DFT results

Ba6Au2S (Pnnm) by DFT-r2SCAN => mean atoms-in-molecules (AIM) charge on Ba 0.90 e, mean atoms-in-molecules (AIM) charge on Au -1.91 e, mean atoms-in-molecules (AIM) charge on S -1.56 e
Cl2I4K2Zr (C2/m) by r2SCAN+rVV10 => mean atoms-in-molecules (AIM) charge on K 0.87 e, mean atoms-in-molecules (AIM) charge on Zr 2.20 e, mean atoms-in-molecules (AIM) charge on I -0.63 e, mean atoms-in-molecules (AIM) charge on Cl -0.71 e